Computed values

According to TM, CdHg5S3Se3 (space group Cm) (remark: doubtful: it includes the strain energy of another functional's geometry) has a Hg2SSe–Cd2SSe mixing energy (R3m endmembers as reference) of 4.691 meV/atom.

At the B3LYP level, Cd5HgS3Se3 (space group Cm) (remark: doubtful: it includes the strain energy of another functional's geometry) shows a Hg2SSe–Cd2SSe mixing energy (R3m endmembers as reference) of 3.952 meV/atom.